First-principles data

WC gives a neutral Cu-on-Se antisite in Sr2Cu2SSeF2 (P4mm) (32-atom cell, from the pure elements) (remark: doubtful: it includes the strain energy of another functional's geometry) a ΔEf of 4.03 eV.

BLYP gives a He_i^{0} center in NaLuRuH6 (F-43m) (36 atoms per supercell, pure elements as reference) (remark: doubtful: it includes the strain energy of another functional's geometry) a ΔEf of 1.41 eV.

PBEsol gives a Se_S^{0} center (site 1 of 2) in Cd3Zn3S4Se2 (P1) (36 atoms per supercell, pure elements as reference) a ΔEf of 0.26 eV.

TM gives a neutral Cu-on-Ru antisite (site 2 of 2) in Ru2Ni3CuAl6 (P4mm) (48-atom cell, from the pure elements) (remark: doubtful: it includes the strain energy of another functional's geometry) a ΔEf of 0.47 eV.

r²SCAN+D3(BJ) gives a V_W^{0} center (next to 2 S and 4 Se) in TaW3SSe7 (Cm) (24 atoms per supercell, pure elements as reference) a ΔEf of 4.90 eV.

r²SCAN+SOC gives an In_Ag^{0} center in AgIn2 (Fm-3m) (supercell size: 24 atoms, chemical potential limit: In-rich) (remark: doubtful) a ΔEf of 0.11 eV.

r2SCAN gives a neutral Ti vacancy (site 2 of 2) in TiMoSiC3 (P3m1) (48-atom cell, from the pure elements) a ΔEf of 5.36 eV.

WC gives a V_K^{0} center in KGaSb4 (Pnma) (48 atoms per supercell, pure elements as reference) (remark: doubtful: it includes the strain energy of another functional's geometry) a ΔEf of 2.25 eV.

AM05 predicts that a B_i^{0} center in Ca2Rh3As (R-3m) (24 atoms per supercell, pure elements as reference) (remark: doubtful: it includes the strain energy of another functional's geometry) has a ΔEf of 1.34 eV.

MACE-MPA-0 (machine-learned potential) predicts that a Ni_Ti^{0} center (site 2 of 2) in Ti3Ni4As4 (I-42m) (33 atoms per supercell, pure elements as reference) has a ΔEf of 2.14 eV.

HSE06 gives a Mo_i^{0} center in Ti7MoCN3 (Cm) (36 atoms per supercell, pure elements as reference) (remark: doubtful: it includes the strain energy of another functional's geometry) a ΔEf of 3.99 eV.

r2SCAN predicts that a B_Al^{0} center in Fe6Al2B (P-62m) (27 atoms per supercell, pure elements as reference) has a ΔEf of 0.89 eV.

PBEsol predicts that a V_Rh^{0} center in Sr2Rh2GeSi (P4mm) (24 atoms per supercell, pure elements as reference) has a ΔEf of 2.52 eV.

PBEsol gives a neutral He interstitial in GeSi15 (Amm2) (32-atom cell, Si-rich) a ΔEf of 0.99 eV.

r²SCAN+D3(BJ) predicts that a V_In^{0} center (next to 4 As) in In2Ga4As5Sb (Pm) (24 atoms per supercell, pure elements as reference) (remark: doubtful) has a ΔEf of 3.25 eV.

PET-OMat-S (machine-learned potential) gives a V_Ga^{0} center (site 2 of 3) in In4Ga3P7 (Cm) (42 atoms per supercell, pure elements as reference) a ΔEf of 3.99 eV.

r2SCAN predicts that a V_S^{0} center in Mn2GeS4 (Fd-3m) (28 atoms per supercell, pure elements as reference) has a ΔEf of 1.37 eV.

PBEsol gives a neutral Ga-on-As antisite (next to 4 Ga) in Ga4Al4N5As3 (Cm) (32-atom cell, from the pure elements) a ΔEf of 0.86 eV.

MACE-MPA-0 (machine-learned potential) gives an Ag_i^{0} center in KAgF4 (I4/mcm) (24 atoms per supercell, pure elements as reference) a ΔEf of -0.41 eV.

SOGGA predicts that a neutral Pb vacancy (next to 2 Se and 4 Te) in Pb7S2Se2Te3 (P-1) (28-atom cell, from the pure elements) (remark: doubtful: it includes the strain energy of another functional's geometry) has a ΔEf of 2.25 eV.

r2SCAN predicts that an Au_As^{0} center in SrAu4As2 (P42/mnm) (28 atoms per supercell, pure elements as reference) has a ΔEf of -0.01 eV.

HSE06 gives a V_Ag^{0} center (4-fold site) in Ag5F3Br2 (C2/m) (30 atoms per supercell, pure elements as reference) (remark: doubtful: it includes the strain energy of another functional's geometry) a ΔEf of 1.42 eV.

WC gives a neutral Te vacancy (next to 4 Zn) in Cd4Zn4S5Te3 (P3m1) (48-atom cell, from the pure elements) (remark: doubtful: it includes the strain energy of another functional's geometry) a ΔEf of 3.11 eV.

vdW-DF3-opt2 predicts that a neutral La vacancy in La2Rh4AgSb3 (P-4m2) (30-atom cell, from the pure elements) (remark: doubtful: it includes the strain energy of another functional's geometry) has a ΔEf of 4.45 eV.